Calculated properties

Compound  Symmetry  System  Method  Remark  Result
bulk InAs (F-43m) in which 1.56% of the indium sites are occupied by mercury (impurity density 2.8×10²⁰ cm⁻³)  -  periodic dopant array, charge state q = 0, cell fixed to the undoped r2SCAN+rVV10 lattice, no SOC  LAK on r²SCAN geometries  not checked against measurements  zone-folding-corrected Fermi velocity ratio vF(doped)/vF(undoped band) 0.94; spectral weight of the unfolded band at the Fermi surface 85 %; fraction of the band's weight on mercury at the Fermi surface 3.8 %; contribution of the replaced host atom to the band at the Fermi surface before doping 0.4 %
aqueous species Cd(C₂HO₄)(H₂O)₅⁺  -  octahedral, singlet, ligand bound by 1 carboxyl O, protonated at carboxyl O; ligand, in any protonation state: oxalate  ωB97M-V/SMD//B3LYP-D4 with 12 explicit outer waters  -  Σq_IAO(outer H2O) 0.36 e
Sb_6/InP(110) (clean surface)  -  lowest-energy flat-lying configuration  r²SCAN+rVV10  -  min. d(Sb–Sb), intracluster 2.84 Å; distance to the nearest surface P atom 2.53 Å; Q_Bader of the cluster 0.28 e; sum of the Hirshfeld spin moments of the cluster atoms 0.0 μB; cluster adhesion energy referenced to the unrelaxed gas-phase cluster in its supported shape (positive means bound) 7.61 eV
amorphous InGaZnO4 (cooled at 3 K/ps)  -  Zn atom (neighbours O at 1.96, 2.02 and 2.03 Å; H at 1.61 Å; nearest metal Zn at 2.65 Å; 1.61 Å from the defect) at an O vacancy with one H 2.1 Å away (charge -1; as H on metal; the missing O was bonded to 2 In, 1 Ga and 1 Zn; the metals nearest to the vacant site are In at 1.3 Å, In at 2.1 Å, Ga at 2.3 Å, Zn at 2.7 Å and Ga at 3.4 Å)  DFT-r2SCAN  not checked against measurements; a learned potential made the glass; metals trap two of the electrons, and in HSE06 such forms are almost never as stable as charge +1; without the cell's charged background, about 0.2 eV higher per unit of positive charge; with the core hole its sign may differ  initial-state zinc 1s core-electron binding energy minus its mean value in the film without defects 0.63 eV; Zn 1s binding energy shift in the initial-state approximation, relative to the same atom without the defect 0.53 eV
rearranged form of bare monoclinic HfO2(001), then modified (added HCl: 0.9 per nm²)  -  recoil ejection of Cl from the surface, Cl atom 0.86 Å below the topmost atom, with 2 Cl-Hf bonds to the surface, recoil along the outward surface normal, 1.06 nm² cell, 0 K  r²SCAN molecular dynamics  not checked against measurements; the fragment may still share charge with the slab where its flight was stopped  threshold energy for recoil ejection 6.87 eV; Eth(recoil)/E_removal(frozen atoms) 1.16
orthorhombic Hf0.5Zr0.5O2(100) on amorphous SiO2  -  O vacancy (charge 0; 0.4 Å into the orthorhombic Hf0.5Zr0.5O2 from the interface; nearest its centre are Si at 1.3 Å, Hf at 2.0 Å and Zr at 2.3 Å) in a stack  PBEsol on HSE06 geometries  atoms' shifts narrowly missed their lab check; one small model of the interface; the alloy is an ordered stand-in  defect-induced O 1s BE shift without final-state effects (one atom 2.4 Å from the defect center, maximum signed value of the 3 site types there) 0.25 eV; defect-induced O 1s core-level binding-energy shift without final-state effects, for an individual atom 2.5 Å from the defect centre -0.14 eV; defect-induced O 1s core-level binding-energy shift without final-state effects, for an individual atom 2.9 Å from the defect centre 0.00 eV; defect-induced O 1s core-level binding-energy shift without final-state effects, for an individual atom 3.1 Å from the defect centre -0.01 eV; defect-induced O 1s core-level binding-energy shift without final-state effects, for an individual atom 3.2 Å from the defect centre 0.01 eV; defect-induced O 1s core-level binding-energy shift without final-state effects, for an individual atom 3.3 Å from the defect centre 0.14 eV
Ge(100)-(2×1), with one H on each dimer atom  -  band of the symmetric N-C stretch of CH3 bonded to N (one mode per cell) at the reacting site after the step Ge-H* + SiMe3(NMe2) → Ge-NMe2* + SiHMe3, 1.3 nm² cell  rev-vdW-DF2  the product may have lower forms  mean length of the bonds involved in the stretch 1.457 Å
WC  P-6m2  Sb migration by the vacancy mechanism, on C's site, paired with a vacancy of C  optB86b-vdW on r²SCAN geometries  not checked against measurements; activation energies built on it missed their lab check  migration barrier within the (001) plane 3.92 eV; upper bound on the barrier to 3D long-range migration, Em 5.58 eV; highest saddle-point energy for solute jumps, relative to the most stable solute–vacancy pair 3.92 eV
monoclinic zirconium oxide  P2₁/c  gallium–hafnium defect pair (GaZr–HfZr), charge 0, spin 1/2, about C1 symmetry, nucleus: Zr with 7 O at 2.05 to 2.29 Å, 2.29 Å from the atom with the most spin  PBEsol on HSE06 geometries  a lower, rearranged state exists  ⁹¹Zr nuclear quadrupole coupling constant (NQCC) -32.0 MHz; net spin within the atom's Voronoi cell -0.012 electrons
gas-phase dissociation Sc(iPr)Cl2⁻ (rearranged) → ScCl2⁻ + iPr  -  -  ωB97M-V//ωB97X-D3(BJ)  not checked against measurements  E_diss at 0 K 2.28 eV
shorted metal-ferroelectric-metal structure of Pca2_1 HfO₂(001) with Rh(111) as top and bottom electrodes  -  monodomain ferroelectric 8 cation layers thick, fcc Rh strained to be commensurate with it, sharp interfaces, zero of polarization at cubic fluorite  RPBE on r²SCAN+rVV10 geometries  the same calculation in HSE06 missed its lab check; the electrode is strained by up to 5.8%  Φp (P pointing toward the interface) 1.66 eV
perovskite BaTiO₃ supercell of 8 formula units with 1 Ti replaced by Ga and 1 H added interstitially  -  lowest-energy config. found, stress = 0, SG P1, pseudocubic a ≤ b ≤ c  r²SCAN+rVV10  not checked against measurements  a 3.962 Å; b-axis lattice constant 4.029 Å; c lattice parameter 4.045 Å; Vf.u. 64.58 Å³; average cation–anion–cation bond angle between linked octahedra 173.4 deg; largest deviation of α, β or γ from 90° 0.3 deg
4H-silicon carbide  -  vanadium incorporated on the silicon sublattice paired with a fluorine interstitial defect, 4H polytype, charge -2, spin 1, on the hexagonal site of Si, about Cs symmetry, nucleus: Si with 4 C at 1.82 to 1.90 Å, 3.11 Å from the atom with the most spin, mean of 2 alike  DD-PBE0 on HSE06 geometries  -  net spin within the atom's Voronoi cell 0.006 electrons
cubic indium sesquioxide  -  titanium–zinc defect pair (TiIn–ZnIn), charge +1, spin 1/2, on the In site with 6 O at a mean 2.19 Å and the In site with 6 O at a mean 2.19 Å, about C1 symmetry, nucleus: In with 6 O at 2.12 to 2.26 Å, 2.26 Å from the atom with the most spin  DFT-HSE06  a lower, rearranged state exists; the isotropic part lacks core polarization  ¹¹⁵In HFC tensor principal value closest to zero -53.8 MHz; intermediate-magnitude principal value of the ¹¹⁵In hyperfine tensor -55.9 MHz; ¹¹⁵In hyperfine A-tensor eigenvalue with the largest absolute value -61.6 MHz
one O atom on free-standing graphene with a four-atom hole (one C and its three neighbours) whose 6 rim atoms each carry one H  -  -  r²SCAN+rVV10  barely checked against measurements  E_ads at the preferred site (vs. isolated atom, > 0 if bound) 4.58 eV; relative energy at the most stable site, ½ O₂ reference -1.78 eV; ΔE_trap at the deepest site (relative to a pristine-sheet adatom, negative if trapped) -2.79 eV
Si (silicon)  -  antimony–selenium defect pair (SbSi–SeSi), charge 0, spin 1/2, about C3v symmetry, nucleus: Sb with 3 Si at 2.54 to 2.55 Å, part of the defect, 3.94 Å from the atom with the most spin  DFT-HSE06  probably depends on the cell's size; rough, as it's sensitive to the k-mesh; the isotropic part lacks core polarization  ¹²¹Sb HFC tensor principal value closest to zero 171 MHz; ¹²¹Sb HFC tensor principal value (intermediate in magnitude) 171 MHz; ¹²¹Sb HFC tensor principal component (largest in magnitude) 174 MHz
dissociation of AlH(CH₃)₂* into AlH(CH₃)* and CH₃* on the Al/Sc-terminated Al₃Sc(111) surface precovered with 10.3 Sc atoms per nm²  -  lateral cell area: 1.16 nm²  RPBE//rev-vdW-DF2  the program warned about an electronic state; the clean surface's value is doubtful; further bonds break past the saddle  ΔEa,app (covered − clean), with gas-phase reference states -1.13 eV
reaction Al(CH3)2Cl* → Al(CH3)Cl* + CH3* on Al-terminated RuAl(100) precovered with 1.9 dmbd per nm²  -  1.61 nm² cell, dmbd: 2,3-dimethylbutadiene  harmonic transition-state theory on r²SCAN+rVV10//rev-vdW-DF2  the same calculation in rev-vdW-DF2 missed its lab check on clean surfaces' barriers; may be too fast, as any rise to the separated fragments isn't counted  log10 of the forward rate coefficient in s⁻¹ at 200 °C 4.2; log10 of the forward rate coefficient in s⁻¹ at 300 °C 5.8; log10 of the forward rate coefficient in s⁻¹ at 400 °C 6.9; log10 of the reactive sticking probability at 300 °C, assuming no blocking by the layer 0.0
reaction Ni(iPr-amd)2(g) + AlI3(g) → NiAl(s) + HiPr-amd(g) + CH3CHCH2(g) + 2/3 CH3CCH(g) + CH3CN(g) + HCN(g) + 5/3 H2(g) + 3/2 I2(g)  -  HiPr-amd: N,N'-diisopropylacetamidine, iPr-amd: N,N'-diisopropylacetamidinate  ωB97M(2) with measured sublimation enthalpies and rev-vdW-DF2's formation energy of the solid  the same calculation in ωB97M-V missed its lab check  ΔHr at 298 K 5.54 eV
cubic SrTiO₃ (Pm-3m) doped with Ta on 12.5% of the Ti sites (2.1×10²¹ cm⁻³)  -  regularly spaced neutral dopants, constrained to the pristine r2SCAN cell, no SO coupling  HSE06 on r²SCAN geometries  this method missed its lab check; forms that distort the whole host were lower  calculated Eg(charged) − Eg(neutral) for the undoped host with as many extra electrons in jellium 0.125 eV; m*e,opt of the undoped host at matched carrier density with jellium compensation 0.715 m₀; unscreened plasma frequency of the undoped host with the same number of electrons in a jellium background 2.01 eV
clean AlN(10-10)  -  reaction Al(CH3)3(g) → Al(CH3)2* + CH3* (dissociative adsorption; Al(CH3)2 goes to the N atom and CH3 to the Al atom) at two top atoms that face each other across a trough (bare Al and bare N), 1.23 nm² cell  HSE06-D3(BJ)//r²SCAN+rVV10  r2SCAN+rVV10 missed its lab check on barriers; the saddle may be that of another motion  barrier height referenced to the adsorbed state 0.41 eV; ETS relative to separated reactants -2.84 eV; reverse barrier 0.79 eV
hydroxylated (101) face of α-cristobalite SiO₂ with 4.9 OH nm⁻² present as single silanols  -  band of the Mo-N stretch of N bonded to two C and Mo (3 modes per cell) at the reacting site after the step O-H* + Mo(NMe2)4 → O-Mo(NMe2)3* + HNMe2, A_cell = 1.6 nm²  rev-vdW-DF2  the product may have lower forms  mean length of the bonds involved in the stretch 1.943 Å
cubic BN (F-43m) doped with Ge on 1.56% of the N sites (1.3×10²¹ cm⁻³)  -  ordered array of charge-neutral dopants, undoped r2SCAN cell parameters, dopant point group 3m  DFT-r2SCAN  not checked against measurements; another form is close in energy, and other methods may prefer it  mean Δa/a0 (free cell) 0.611 %; linear lattice dilation per unit dopant density 4.60 Å³; calculated strain-induced band-gap shift (dopant lattice strain only) -0.024 eV
bulk GaF3  R-3c  etch reaction GaF3(s) + CH3CN(g) → GaF3(CH3CN)(g)  rev-vdW-DF2//r²SCAN+rVV10  only r2SCAN+rVV10 has a lab check's verdict  net reaction energy per atom removed 1.12 eV
HfZrO4  Pc  Sc on Hf's site next to a vacancy of O, polar orthorhombic phase, Hf and Zr in alternate (001) planes, charge +1, on the O site with 2 Hf at 2.04 to 2.13 Å and 1 Zr at 2.17 Å, atom: Hf with 6 O at 2.00 to 2.23 Å, 2.4 Å from the defect  DFT-r2SCAN  -  net Bader charge on Hf in the ground state 2.60 e; shift in the QTAIM atomic charge of Hf from its value in the defect-free crystal -0.06 e
cubic strontium titanium oxide  Pm3̄m  rhodium incorporated on the titanium sublattice (RhTi)  DFT-r2SCAN  the spin is unsure  μ_Rh in the PAW sphere at defect charge state q = 0 0.62 μB
NbF₅⁺ + AsH₃ + 2e⁻ channel in electron ionization of gas-phase NbF₅(AsH₃)  -  -  CCSD(T)//ωB97X-D3(BJ)  not checked against measurements  thermochemical threshold Eth(0 K) 13.67 eV
uncovered GaN(101̄0)  -  band of the antisymmetric N-C stretch of CH3 bonded to N (mixed with the rock of CH3 bonded to N; the higher in wavenumber of 2 such; 2 modes per cell) at the reacting site after the step Hf(NMe2)4 → Hf(NMe2)3* + NMe2*, A_cell = 1.0 nm²  r²SCAN+rVV10  the product may have lower forms  intensity-weighted ⟨ν̃_harm⟩ 1141 cm⁻¹
cubic boron arsenide  F4̄3m  beryllium–hydrogen defect pair (Be_{B}–Hᵢ), charge 0, Cs symmetry, atom: the defect's Be, with 1 H and 4 As as neighbours  DFT-r2SCAN  -  largest wavenumber from the one-atom partial Hessian (rest of the lattice frozen) 754 cm⁻¹; single-atom vibrational frequency along the axis of intermediate stiffness with all other atoms frozen 705 cm⁻¹; single-atom vibrational frequency in the softest direction with all other atoms frozen 452 cm⁻¹
β-gallia  C2/m  carbon–hydrogen defect pair (C_{O}–Hᵢ), oxygen site having 3 gallium neighbours, mean distance 1.91 Å, excess of spin-up over spin-down worth 0 μB at charge +1 and 1 μB at charge 0, charge +1 relaxed to a metastable form  DFT-r2SCAN  one charge is never the lowest (negative U); this method missed its lab check  (+/0) donor level above the valence band 1.61 eV; (+/0) donor level below the conduction band 1.41 eV
bare β-Si3N4(10-10)  -  surface Si atom (bonded to 3 N, and to Cl of the adsorbate; 0.4 Å above the adsorbate-free surface's top heavy atom) beside reacted BCl3 (split into BCl2 (on N) and Cl (on Si)), coverage 0.76 per nm²  r²SCAN ΔSCF on r²SCAN+rVV10 geometries  its lab check passed, but had no case like this; other products may be lower  EB(Si 2p3/2) (adsorbate-free surface E_vac = 0, calibrated to one experimental line) 107.99 eV; ΔBE(Si 2p3/2) vs. the substrate peak 0.60 eV; Si 2p3/2 core-level shift excluding final-state screening, relative to the same line of the substrate 0.48 eV; relaxation contribution to the Si 2p3/2 chemical shift with respect to the substrate peak 0.12 eV
the gas-phase ion-pair formation e⁻ + PMe2(tBu) → PMe2⁻ + tBu⁺ + e⁻  -  -  ωB97M-V//ωB97X-D3(BJ)  not checked against measurements  thermochemical threshold Eth(0 K) 8.83 eV